{"compound": "V2O5 (001)/Fe (110) interface", "method": "r2SCAN+rVV10 with HSE06 band edges", "barrier height ΦBn [eV]": 0.45}